Simulation summary

compound & space group & system & theory & remark & result \\
\hline
reconstructed bare monoclinic HfO2(001) with O then replaced by 2 Br at 0.9 per nm² & - & recoil ejection of Br from the surface, PKA: outermost Br with 1 Br–Hf bond to the surface, direction: outward normal, cell: 1.06 nm², temperature: 0 K & r2SCAN molecular dynamics & not checked against measurements; the fragment may still share charge with the slab where its flight was stopped & est. post-escape outward K.E. of Br (recoil energy 6.005 eV) 0.09 eV \\
diamond cubic silicon & - & bismuth-gold pair (BiSi–AuSi), charge -1, spin 1/2, about C1 symmetry, nucleus: Si with 4 Si at 2.32 to 2.36 Å, 6.08 Å from the atom with the most spin & PBEsol on HSE06 geometries & the isotropic part lacks core polarization & Fermi-contact hyperfine coupling a for silicon-29 -22.0 MHz; anisotropic ²⁹Si hyperfine constant b (A∥ = a + 2b) -2.48 MHz \\
gaseous Co(CO)(NO)(PF3) & - & name: carbonyl(nitrosyl)(trifluorophosphine)cobalt & G0W0@ωB97X-D3(BJ)//ωB97X-D3(BJ) & not checked against measurements; spin-contaminated & vertical ionization energy from occupied level 1 (counted from the HOMO, degenerate levels as one) 8.3 eV; vertical ionization energy from occupied level 2 (counted from the HOMO, degenerate levels as one) 8.6 eV; vertical ionization energy from occupied level 3 (counted from the HOMO, degenerate levels as one) 9.0 eV; vertical ionization energy from occupied level 4 (counted from the HOMO, degenerate levels as one) 9.1 eV; vertical ionization energy from occupied level 5 (counted from the HOMO, degenerate levels as one) 9.4 eV; vertical ionization energy from occupied level 6 (counted from the HOMO, degenerate levels as one) 9.7 eV \\
PtAl2 (platinum dialuminide) & Fm-3m, No. 225 & fluorite lattice, [111] tensile loading under constant 8 GPa hydrostatic confinement, all other strains free to relax, stress and strain as increments from the hydrostatic preload & GGA-PBEsol & not checked against measurements; in r2SCAN an instability sets in before the peak & ideal tensile strength σ_ideal at the first Cauchy stress maximum 22.9 GPa; critical engineering strain εc at peak tensile stress 32.5 % \\
wurtzite Al0.667Lu0.333N, 180° domain wall, (11-20) wall plane & - & armchair inversion domain boundary, single random configuration of 240 sites & r2SCAN+rVV10 & not checked against measurements & domain wall energy 235 mJ/m²; mean energy barrier for one-step propagation of a planar domain wall 168 mJ/m² \\
Cu (copper) & Fm-3m, No. 225 & under (001)[110] shear, all other stress components relaxed & r²SCAN & past the first instability in r2SCAN & interatomic distance of the Cu-Cu neighbours stretched most by the load at 14% strain in shear 2.696 Å \\
bare Au(111) & - & band of the symmetric C-H stretch of CH3 bonded to N (2 modes per cell) at the reacting site after the step SiMe3(NMe2) → SiMe3* + NMe2*, 1.2 nm² cell & rev-vdW-DF2 & the real surface's full reconstruction is left out; the product may have lower forms & ⟨d⟩ of the stretching bonds 1.107 Å \\
W & Im-3m & ordered alloy with Pt on 1 of 16 W sites, neutral W15Pt cell of symmetry Pm-3m, in tension along [100], other stresses relaxed & r²SCAN & - & transverse strain along [010] at 15% tensile strain -5.0 %; transverse strain along [010] at 16.2% tensile strain -5.5 %; transverse strain along [010] at 17.5% tensile strain -6.1 % \\
surface reaction IrF6(ads) → IrF5(ads) + F(ads) on Al/Ir-terminated IrAl(110) initially covered with CH3 at 6.8 per nm² & - & slab cell with a surface area of 1.02 nm² & optB88-vdW//rev-vdW-DF2 & the same calculation in rev-vdW-DF2 missed its lab check on clean surfaces' barriers; an adsorbed state may be short-lived; the saddle has no imaginary mode on a rigid slab & activation energy from the adsorbed reactant 0.06 eV \\
reactant complex of the gas-phase oxidative addition CuCp + SiH2Cl2 → CuH(SiHCl2)Cp & - & singlet spin state & r2SCAN-D4//ωB97X-D3(BJ) & not checked against measurements & 298 K enthalpy referenced to the isolated reactants -102.6 kJ/mol \\
hydroxylated wurtzite ZnO(10-10) with 3.0 terminal OH, 3.0 bridging OH and 3.0 H2O per nm² & - & Mg atom (in C5H5Mg; bonded to 5 C, and to 3 O of the surface) of the adsorbed product of the step O-H* + MgCp2 → O-Mg(C5H5)* + CpH, at a coverage of 0.75/nm² & r2SCAN ΔSCF on r2SCAN+rVV10 geometries & not checked against measurements; the product may have lower forms & Mg 2p3/2 binding-energy shift from the gas-phase MgCp2 reference (Mg bonded to 10 C) -1.85 eV; initial-state part of the Mg 2p3/2 shift (relative to Mg bonded to 10 C in gaseous MgCp2) -1.06 eV; final-state (screening) part of the Mg 2p3/2 shift (relative to Mg bonded to 10 C in gaseous MgCp2) -0.79 eV \\
gas-phase dissociative electron attachment e⁻ + MgCp(NEt2) → Mg(NEt2) + Cp⁻ & - & - & ωB97M-V//ωB97X-D3(BJ) & not checked against measurements & thermochemical threshold at 0 K 1.93 eV \\
the aqueous cleavage of the Si-N bond of Si(SiH3)2(NH2)-NHSiH3 (a cluster model of silicon-rich nitride) by F⁻ & - & 3 further explicit waters, etchant at 1 mol/L, associative path & ωB97M-V/SMD//B3LYP-D4 & this method missed its lab check; the change with temperature is unreliable; rough, as its top isn't a saddle; ωB97M-V's Si-N barriers are far below those from measured etch rates & ΔG‡(80 °C, largest rise from reactants or any earlier minimum) 88.9 kJ/mol; log10 of the per-bond transition state theory rate in s⁻¹ at 80 °C in 1 M etchant -0.3 \\
V_O–N complex near the HfO2/GaN(0001) interface & - & amorphous HfO2 on GaN(0001) (Ga face), interface no. 1, 0.8 Å from the interface into the HfO2 & r²SCAN & one site in one model; includes a wider rearrangement of the stack; the same calculation in HSE06 missed its lab check & +3/+2 trap level above the GaN valence band edge 0.22 eV; +2/+1 trap level above the GaN valence band edge 0.37 eV; +1/-1 trap level above the GaN valence band edge 0.62 eV \\
Mo(Au) Σ3 (111)/[1-10] symmetric tilt grain boundary, bcc Mo host with Au at the boundary & - & A = 0.69 nm² per solute & GGA-PBEsol & only its sign in r2SCAN was checked against measurements & Rice-Wang change in work of separation per solute atom, solute at its most stable site on either fracture surface (negative if embrittling) -0.60 eV \\
WN (tungsten mononitride) & Pm-3m, No. 221 & interstitial carbon (C_i), most stable position, C coordination: 6 W & r²SCAN & - & nearest C–W separation 2.16 Å; separation of the carbon atom from the closest ideal C-neighboring tungsten lattice site 2.05 Å \\
gaseous Mg(CF3)2 & - & name: bis(trifluoromethyl)magnesium & binary-encounter-Bethe (BEB) theory on Hartree-Fock orbitals with an ωB97M-V threshold & not checked against measurements; its ionization threshold is unsure & incident electron energy at maximum ionization cross section 114 eV \\
shorted FeCAP made of (001)-oriented Pca21 HfO2 and W(110) electrodes & - & film of 8 cation layers, bcc W adopting the film's in-plane lattice, abrupt interfaces, one polarization domain, polarization with cubic fluorite as the zero, top-interface outermost cations each with 1/2 O less and 1/2 N more, P oriented toward the top interface & PBEsol with a finer k-mesh on r2SCAN+rVV10 geometries & the same calculation in HSE06 missed its lab check & electron barrier height for polarization directed away from the interface 1.47 eV; conduction-band offset from the electrode Fermi level (P toward the interface) 1.16 eV; EF − EV at the interface that the polarisation points away from 2.90 eV; φBp at the interface where P points from the film into the electrode 3.21 eV \\
F-covered Ge(001)-2×1 & - & reaction H2(g) + F* → H* + HF(g) (exchange with a surface group; the two bonds swap partners) at a surface Ge atom, 2.56 nm² cell & transition-state theory on ωB97M-V//r2SCAN+rVV10 & not checked against measurements & base-10 logarithm of the per-site rate (s⁻¹, per free site) of barrier crossing from the gas at 1 Torr and 300 °C -9.7; base-10 logarithm of the per-site rate (s⁻¹, per free site) of barrier crossing from the gas at 1 Torr and 400 °C -7.6; base-10 logarithm of the per-site rate (s⁻¹, per free site) of barrier crossing from the gas at 1 Torr and 500 °C -6.1 \\
Al2O3 on cation-terminated In0.5Ga0.5As(001) & - & Ga atom (bonded to 2 O at 1.83 to 1.92 Å and 2 As at 2.46 to 2.53 Å; bonded to the added O; 0.6 Å into the In0.5Ga0.5As from the interface) at a Ga dangling bond (backed by two As and one O) with added OH (charge 0; 0.2 Å into the amorphous Al2O3 from the interface) in a stack & PBEsol ΔSCF on HSE06 geometries & atoms' shifts narrowly missed their lab check; one small model of the interface; the alloy is an ordered stand-in & change in the same atom's Ga 2p binding energy on introducing the defect 0.02 eV; initial-state component of the Ga 2p CLS vs. the same atom in the defect-free cell -0.19 eV; final-state (screening) contribution to the Ga 2p binding energy shift relative to the same atom in the defect-free structure 0.21 eV \\
Ce-doped polar orthorhombic Hf0.5Zr0.5O2 (Pca2₁) with Ce on 12.5% of cation sites & - & (001) film with εxx = εyy = +2% in the film plane, one Hf14Zr14Ce4O64 SQS supercell, homogeneous reversal, former spacer layers carrying the polarization afterwards and former polar layers acting as spacers & HSE06 on r2SCAN+rVV10 geometries & not checked against measurements; the path passes a structure below both polar states; may be too low, as this method's own top may lie elsewhere & ΔEsw (switching barrier) 5.1 meV per formula unit \\
α-PbO2-structured TiO2 with 1 Ti replaced by P and 1 O replaced by N in a cell of 16 formula units & - & most favorable arrangement found, no external stress & DFT-LDA & the same calculation in r2SCAN+rVV10 missed its lab check; the rutile cell is partly reconstructed; the rutile cell can't hold a distortion that may lower it; these methods wrongly put other TiO2 phases below rutile; the α-PbO2-type cell's phonons weren't tested & relative phase energy E − E(rutile) -10.3 meV per formula unit \\
atomic O adsorbed on Ir(111) precovered with 2.5 Me-amd per nm² & - & 1.61 nm² cell, Me-amd: N,N'-dimethylacetamidinate & rev-vdW-DF2 & - & adsorbate net charge from Bader charge analysis -0.81 e; change in surface work function after adsorption 0.03 eV; ω_max of the adsorbate (harmonic) 484 1/cm \\
nickel thermal ALD on Ni(111), precursor Ni(CO)4, second reactant O2, third reactant NH3 & - & doses: 10 Pa for 2 s then 100 Pa for 10 s then 100 Pa for 10 s, with 5 s purges & a mean-field microkinetic model on optB88-vdW//rev-vdW-DF2 (worse than guessing on published processes) & this model missed its lab check; the model has no sink for the precursor's carbon, so any that stays limits growth; saturation is unsure, as dense layers rebuild the surface; unlimited, CVD-like growth from an endless supply of gas & net growth per cycle (GPC) of Ni at 100 °C 14 atoms/nm²; net growth per cycle (GPC) of Ni at 200 °C 5400 atoms/nm² \\
the reaction SiBr2Cl* → SiBrCl* + Br* on Si/Ti-terminated C54-TiSi2(131) (axes a < b < c) & - & - & RPBE//rev-vdW-DF2 & the saddle is mainly another motion than the bond's breaking; further bonds break past the saddle & activation energy from the adsorbed reactant 0.42 eV \\
a-InGaZnO (In:Ga:Zn = 1:4:1) & - & O atom (neighbours Zn at 1.95 Å (which has 5 O), Zn at 1.97 Å (4 O), Zn at 2.09 Å (4 O), In at 2.12 Å (5 O)), defect-free quenched configuration #4 & HSE06 ΔSCF on r2SCAN geometries & not checked against measurements; a learned potential made the glass & ΔBE(O 1s) relative to the O mean in the defect-free film -0.45 eV \\
an adatom of Cs on free-standing monolayer 2H-WSe2 & - & - & rev-vdW-DF2 & - & preferred charge state when the Fermi level lies at the middle of the band gap 1 e \\
WSi2 (tungsten disilicide) & - & crystal surface cut parallel to the (4 3 -1) plane, C11b structure, unreconstructed, vicinal to (110), second lowest-energy step-edge termination in PBEsol at chemical potentials midway between the elemental limits, least-coordinated atom Si (5 neighbours), 1 excess Si atom per period relative to bulk and terraces & LDA on rescaled PBEsol geometries & not checked against measurements & work function 4.82 eV \\
GeO2 in non-crystalline form & - & one triplet O2 molecule, at one cell's bottleneck, in a ring of 8 Ge and 8 O atoms, centred 2.1 Å from the nearest atom of the undisturbed glass, closest contact O to O 2.54 Å, at the transition state & r2SCAN+rVV10 & a learned potential made the glass; the search can miss sites where the gas takes an electron or reacts & highest harmonic vibrational wavenumber of the guest in the rigid glass 1640 1/cm; 2nd highest harmonic normal-mode frequency of the gas species with the glass network fixed 240 1/cm; 3rd highest harmonic vibrational wavenumber of the guest in the rigid glass 210 1/cm; harmonic wavenumber ν̃ of the 4th highest guest mode in a rigid glass matrix 190 1/cm; harmonic wavenumber ν̃ of the 5th highest guest mode in a rigid glass matrix 130 1/cm \\
Co(CH2CHCH2)(CO)3_ad → Co(CH2CHCH2)(CO)2_ad + CO_ad on I-precovered CoSi2(111) (Si-term., 6.1 I_ad/nm²) & - & slab cell with a surface area of 1.49 nm² & r2SCAN+rVV10//rev-vdW-DF2 & the same calculation in rev-vdW-DF2 missed its lab check on clean surfaces' barriers; the barrier may be far too high, as the path may not begin at the reactant's lowest pose; the layer rearranges into a higher form than its reference, and a lower one may exist; the search may have missed a lower arrangement of the layer; no saddle was found on the path; it binds differently on the clean surface & highest energy along the proposed pathway minus the clean-surface value, both relative to the gas phase 0.32 eV \\
ZnTe & F-43m & Mn on Zn's site, in its lowest form at each charge & DD-r2SCAN & not checked against measurements & relaxation volume ΔV_rel of the 0 charge state 7.1 Å³; dE_f/dε for biaxial strain in the (001) plane, tension positive, q = 0 -21 meV/%; slope of defect formation energy vs. axial tensile strain, uniaxial stress in the [110] direction, q = 0 -10 meV/% \\
gas-phase oxidative addition NbCp(CO)3 + SiH2Cl2 → NbH(SiHCl2)Cp(CO)3 & - & - & ωB97X-D3(BJ) & - & Hirshfeld atomic charge on niobium in reactant 1 0.40 e; r(Si-H) for the reacting bond of reactant 2 1.47 Å; MBO of the reacting Si–H bond in reactant 2 0.94; Hirshfeld partial charge on the Si atom of the second reactant 0.35 e \\